compound  space group  case  theory  result  observed
wolframite-type ScTaO4  P2/c  -  r²SCAN  crystal density 6.89 g/cc; cohesion energy 7.37 eV per atom  -
wurtz-stannite Cu2MgSe4Si  -  -  r2SCAN+rVV10  crystal density 4.74 g/cc; energy relative to competing phases 22 meV/atom; cohesion energy 3.84 eV per atom  density = 4.676 g/cm³ (orthorhombic, single crystal, calculated from X-ray cell)
NiGaCrO4  P4122  -  r2SCAN+U  crystal density 5.74 g/cc; energy relative to competing phases -29 meV/atom  -
BaCuSb2  P4/nmm  -  r2SCAN+rVV10  crystal density 6.46 g/cc; energy relative to competing phases 54 meV/atom; cohesion energy 3.62 eV per atom; total density of states (TDOS) at EF 0.51 per eV per atom  -
trigonal CHf36Se18  P3m1  treated as non-magnetic  r²SCAN  crystal density 11.44 g/cc; cohesion energy 6.05 eV per atom; total density of states (TDOS) at EF 0.291 per eV per atom  -
hexagonal CaSiZn  P-6m2  -  r²SCAN  crystal density 3.46 g/cc; energy relative to competing phases 40 meV/atom; cohesion energy 3.23 eV per atom; total density of states (TDOS) at EF 0.36 per eV per atom  -
trigonal BaO9Si4  P321  -  r²SCAN  crystal density 3.98 g/cc; energy relative to competing phases 30 meV/atom; cohesion energy 6.39 eV per atom  -
monoclinic CuSc2Si  P2_1/m  -  r²SCAN  crystal density 4.17 g/cc; energy relative to competing phases 36 meV/atom; cohesion energy 4.73 eV per atom; total density of states (TDOS) at EF 0.61 per eV per atom  -
Re2FeGe5  P-4n2  -  r²SCAN  crystal density 11.12 g/cc; energy relative to competing phases 138 meV/atom; cohesion energy 4.77 eV per atom  -
tsumgallite (GaHO2)  -  -  r2SCAN+rVV10  crystal density 5.26 g/cc; energy relative to competing phases -19 meV/atom; cohesion energy 4.55 eV per atom  density = 5.23 g/cm³ (orthorhombic, 298 K)
triclinic Mo3O36RuSc17  P1  -  r²SCAN  crystal density 4.45 g/cc; energy relative to competing phases 36 meV/atom; cohesion energy 6.75 eV per atom  -
orthorhombic La3RuSr  Cmmm  -  r²SCAN  crystal density 5.29 g/cc; energy relative to competing phases 55 meV/atom; cohesion energy 4.14 eV per atom; total density of states (TDOS) at EF 1.02 per eV per atom  -
Ba2CoMoO6  Fm-3m  -  r²SCAN  crystal density 6.62 g/cc; energy relative to competing phases -16 meV/atom; cohesion energy 5.66 eV per atom  -
orthorhombic O4Sc2Sr  Pnma  -  r²SCAN  crystal density 4.60 g/cc; energy relative to competing phases -41 meV/atom; cohesion energy 6.67 eV per atom  density = 4.59 g/cm³
cubic ordered In0.25Al0.75Sb  P-43m  -  r²SCAN  crystal density 4.61 g/cc; energy relative to competing phases 7 meV/atom; cohesion energy 3.18 eV per atom  -
monoclinic IrTi8W2  C2/m  -  GGA-PBEsol  crystal density 9.06 g/cc; energy relative to competing phases 20 meV/atom; total density of states (TDOS) at EF 1.31 per eV per atom  -
monoclinic Nb2SSe2  P2_1/m  -  r2SCAN+D4  crystal density 6.46 g/cc; energy relative to competing phases 88 meV/atom; total density of states (TDOS) at EF 0.43 per eV per atom  -
orthorhombic Al6Fe6Zr  Immm  -  r²SCAN  crystal density 5.48 g/cc; energy relative to competing phases -13 meV/atom; cohesion energy 4.60 eV per atom; total density of states (TDOS) at EF 0.45 per eV per atom  -
Y3GaO6  Cmc21  -  r²SCAN  crystal density 5.41 g/cc; energy relative to competing phases 2 meV/atom; cohesion energy 6.65 eV per atom  -
tetragonal Cu2La2Mg  P4/mbm  -  r²SCAN  crystal density 5.78 g/cc; energy relative to competing phases -8 meV/atom; cohesion energy 3.65 eV per atom; total density of states (TDOS) at EF 0.92 per eV per atom  -
orthorhombic BaGd2NiO5  Immm  -  r2SCAN+U  crystal density 7.73 g/cc; energy relative to competing phases -1 meV/atom  -
InSiTe3  P-31m  -  r²SCAN  crystal density 5.32 g/cc; energy relative to competing phases -18 meV/atom; cohesion energy 3.09 eV per atom  -
hexagonal Nb3S3Se  P6_3/m  -  r²SCAN  crystal density 5.24 g/cc; energy relative to competing phases 38 meV/atom; cohesion energy 5.58 eV per atom; total density of states (TDOS) at EF 0.44 per eV per atom  -
rhombohedral Cl3GdI3K3  R3  -  r2SCAN+rVV10  crystal density 3.28 g/cc; energy relative to competing phases 82 meV/atom; cohesion energy 3.55 eV per atom  -